GFN1-xTB (tight binding) run on zincblende SiGe finished: isotropic shear modulus μ (Hill approximation) = 38.97 GPa, aggregate Young's modulus Y (VRH) = 99.92 GPa, elastic stiffness c11 = 114.3 GPa, elastic stiffness c12 = 57.40 GPa, elastic stiffness c44 = 48.13 GPa, Poisson's ratio (Hill) = 0.282
PET-OMat-S (machine-learned potential) run on YIn7N8 in P4/mmm finished: isotropic shear modulus μ (Hill approximation) = 93.25 GPa, aggregate Young's modulus Y (VRH) = 233.2 GPa, elastic stiffness c11 = 289.4 GPa, elastic stiffness c12 = 57.32 GPa, elastic stiffness c13 = 114.1 GPa, elastic stiffness c33 = 251.2 GPa
EAM (force field) run on AlAg in R-3m (remark: doubtful: it relaxed to a cell whose proportions differ from the given one's by over 8%) finished: isotropic shear modulus μ (Hill approximation) = 31.62 GPa, aggregate Young's modulus Y (VRH) = 86.52 GPa, total energy with respect to the P4/mmm structure = -22.88 meV/atom, Poisson's ratio (Hill) = 0.368, polycrystalline longitudinal sound velocity = 4.746 km s⁻¹, polycrystalline shear wave velocity = 2.168 km s⁻¹
MACE-MPA-0 (machine-learned potential) run on SnGeSi2O8 in Pmmm finished: isotropic shear modulus μ (Hill approximation) = 132.8 GPa, aggregate Young's modulus Y (VRH) = 332.0 GPa
PET-OMat-S+D3(BJ) (machine-learned potential) run on K2PdC2 in P-3m1 finished: isotropic shear modulus μ (Hill approximation) = 15.36 GPa, aggregate Young's modulus Y (VRH) = 40.50 GPa, elastic stiffness c11 = 38.86 GPa, elastic stiffness c12 = 18.32 GPa, elastic stiffness c13 = 13.36 GPa, elastic stiffness c33 = 251.5 GPa
PET-OMat-S (machine-learned potential) run on RuRhAl2 in P4/mmm finished: isotropic shear modulus μ (Hill approximation) = 106.9 GPa, aggregate Young's modulus Y (VRH) = 270.4 GPa, elastic stiffness c11 = 324.0 GPa, elastic stiffness c12 = 121.2 GPa, elastic stiffness c13 = 126.3 GPa, elastic stiffness c33 = 331.8 GPa
PET-OMat-S (machine-learned potential) run on VCo4Ni3Si4 in Pm finished: isotropic shear modulus μ (Hill approximation) = 65.61 GPa, aggregate Young's modulus Y (VRH) = 177.5 GPa
PET-OMat-S (machine-learned potential) run on Li3Ag in Fm-3m finished: isotropic shear modulus μ (Hill approximation) = 7.57 GPa, aggregate Young's modulus Y (VRH) = 20.65 GPa, elastic stiffness c11 = 26.94 GPa, elastic stiffness c12 = 24.32 GPa, elastic stiffness c44 = 19.43 GPa, Poisson's ratio (Hill) = 0.363